Simulation summary

Q: What does DFT-r2SCAN give for niobium mononitride (NbN) (No. 225) (under a constant hydrostatic tension of 2 GPa, in tension along [111], other stresses relaxed, stress and strain counted from the hydrostatic state) (remark: in r2SCAN the structure is unstable, or nearly so, even before it's strained)?
A: The length of the most stretched Nb–N bond at 42.5% tensile strain is 2.457 Å, the length of the most stretched Nb–N bond at 45% tensile strain is 2.480 Å, the length of the most stretched Nb–N bond at 47.5% tensile strain is 2.502 Å, the length of the most stretched Nb–N bond at 50% tensile strain is 2.525 Å, the length of the most stretched Nb–N bond at 52.5% tensile strain is 2.548 Å and the length of the most stretched Nb–N bond at 55% tensile strain is 2.571 Å.